HSE06 predicts that Zn₄(P₂S₆)₃(001) surface in No. 12 (terminated by 3 S, with 2 S beneath, from the bulk band edges) has an electron affinity of 3.9 eV.
HSE06 predicts that pyrite-type platinum dinitride(110) surface (N-terminated, with Pt (out of Pt₂N₂) and N beneath, from the bulk band edges) has an electron affinity of 3.2 eV.